Computed values

8H-ZnS by DFT-r2SCAN -> hole mass (harmonic mean over directions) 0.439 m_e [expt.: ZnS (phase not stated): hole mass 0.58 m_e (300 K, zincblende and wurtzite not distinguished)]